DFT results

According to r2SCAN+rVV10, La4As3 (I-43d) has a volume of 27.6 Å³/atom.
According to r2SCAN+U, K2Cu(CO3)2 (Fdd2) has a density of 2.82 g/cm³ and an energy above competing phases of -35 meV/atom. In the lab, it shows a density of 2.79 g/cm³ (single crystal).